First-principles data

SnGe2SiO8 (P-4) / HISS / calculated smallest direct gap 6.481 eV
K2CdSiTe4 (I-42m), +3.6% shear strain between [110] and [001] / HSE06 / calculated smallest direct gap 1.881 eV